First-principles data

* Ba2SrWS6 in C2/m: GW (G₀W₀@r2SCAN) calculated smallest direct gap 1.304 eV
* Cu2ZnSiS4 in Pc: hybrid DFT (HSE06) calculated smallest direct gap 3.102 eV [lab value: Cu2ZnSiS4 (wurtz-stannite, Pmn21): smallest direct gap = 3.39 eV (single crystal, E perpendicular to c, extrapolated to 0 K, piezoreflectance)]
* ordered Cs0.2Na0.8Cl in Immm: r2SCANh calculated smallest direct gap 5.997 eV
* B4N2PAs in P3m1: hybrid DFT (HSE06) (remark: doubtful) calculated smallest direct gap 0.628 eV
* KBaHgBi in F-43m: DFT (r2SCAN) calculated smallest direct gap 1.278 eV
* C16H2Br2F10N4 in P-1, at a pressure of 2 GPa: evGW0@r2SCAN calculated smallest direct gap 4.465 eV
* Pb2YSbO6 in Fm-3m, using the Ba2YSbO6 cell parameters: hybrid DFT (HSE06) calculated smallest direct gap 3.616 eV, median energy of the optical transitions 7.414 eV
* MgPb3Sn2Se6 in P3m1: vdW-DF2 calculated smallest direct gap 0.412 eV
* In2CrO6 in I-42m, using the In2MoO6 cell parameters: r2SCAN0 calculated smallest direct gap 4.190 eV
* HfTiNi2Si2 in R3m, -1.5% (0001) biaxial strain: DD-r2SCANH calculated smallest direct gap 1.444 eV
* ordered In0.4Al0.6N in C2/m, +2% (001) biaxial strain: hybrid DFT (HSE06) calculated smallest direct gap 3.295 eV
* MgPb3TeS2Se in P1, at a pressure of 0.5 GPa: hybrid DFT (HSE06) calculated smallest direct gap 1.648 eV, hole mass (harmonic mean over directions) 0.272 m_e
* Na2AlH5 in P4/mmm: DFT (PBEsol) calculated smallest direct gap 1.984 eV
* C12H18Cd2Cl4N6Te2 in P-1: r2SCAN+D3(BJ) calculated smallest direct gap 2.160 eV
* LaLuCu2O4 in P-3m1: DFT (PBEsol) calculated smallest direct gap 2.512 eV
* BaPtO3 in P6322: evGW0@r2SCAN calculated smallest direct gap 4.423 eV
* NaAgO2 in Cmcm: GW (G₀W₀@HSE06) calculated smallest direct gap 3.371 eV
* C8H26Al2N4 in P-1, at a pressure of 6 GPa: GW (G₀W₀@r2SCAN) calculated smallest direct gap 6.323 eV
* Cu2SO3 in P21/c, +1.6% (010) biaxial strain: hybrid DFT (HSE06) calculated smallest direct gap 3.536 eV, median energy of the optical transitions 8.540 eV
* Ga2Al4P3As3 in P3m1: hybrid DFT (HSE06) calculated smallest direct gap 2.222 eV
* Li2TeS4 in I-42m: vdW-DF2 calculated smallest direct gap 1.029 eV
* RbLiZnTe2 in I-4m2: hybrid DFT (HSE06) calculated smallest direct gap 2.540 eV
* InAlO3 in R3c, biaxially strained by -3% in the (10-10) plane, cell otherwise fixed: GW (G₀W₀@HSE06) calculated smallest direct gap 5.074 eV
* C2H6Zn in P21/c: r2SCAN+D3(BJ) calculated smallest direct gap 4.892 eV